formula, space group, system, functional, remark, result
Ag₂CdSiSSe₃, Cm, "Sb_{Cd}, 1 in 4", r²SCAN, doubtful, net spin moment of the cell 0.259 μB; largest spin moment on one atom 0.091 μB
Ta2W2Se7Te, Pm, "neutral Te-on-Ta antisite (next to 6 Se), 24-atom cell", rVV10, -, density of states within about 0.4 eV of the Fermi level 0.479 states/eV per atom
Ta₃MoSi₂C₆, P3m1, "P_{C} (site 5 of 6), 1 in 24", HSE06, -, density of states within about 0.4 eV of the Fermi level 0.310 states/eV per atom
Mn₂FeGa intermetallic, Fm3̄m, "(110) surface, 8.2 Å film", HSE12, -, computed band gap 0.00 eV
CaLa₂Si₂ (calcium lanthanum silicide), P4/mbm, "Ga_{Si}, 1 in 12", PET-OMat-S (machine-learned potential), -, substitution energy 0.48 eV
In₅GaP₄Sb₂, P3m1, "neutral Vac_{In} (site 5 of 5), 36-atom cell", mBEEF, doubtful, net spin moment of the cell 0.333 μB; largest spin moment on one atom 0.083 μB
Ca₅Pd₂ intermetallic, C2/c, -, r²SCAN+D3(BJ)-ATM, -, formation energy -0.48 eV per atom
Hf₂ZrAl intermetallic, P4/mmm, "Si_{Al}, 1 in 8", r²SCAN, -, lattice constant a 4.331 Å; lattice constant c 4.330 Å; mean distance from the doped site to its 12 nearest neighbours 3.034 Å; change in volume per atom -0.654 %
Ag2VAsO6, P-1, "Hf substituting for V, 1 in 4", r²SCAN+D3(BJ), -, net spin moment of the cell 1 μB; largest spin moment on one atom 0.259 μB
copper aluminate (CuAl₂O₄), Fd3̄m, "Be_{Cu}, 1 in 4", PBEsol+DMFT, -, largest lasting moment of a d shell in the paramagnet 0.955 μB; largest instantaneous moment of a d shell 0.979 μB
V₃NiO₈ (vanadium nickel oxide), C2, "neutral Va_{O} (site 1 of 4), 24-atom cell", r²SCAN, -, density of states within about 0.4 eV of the Fermi level 0.259 states/eV per atom; spin polarisation near the Fermi level -37.76 %; net spin moment of the cell 3.844 μB; largest spin moment on one atom 1.546 μB
Cs₄RhO₄ (cesium rhodium oxide), I4/m, "(100) surface, 12.9 Å film", r²SCAN+D3(BJ), not the ground state, surface energy 0.48 J/m²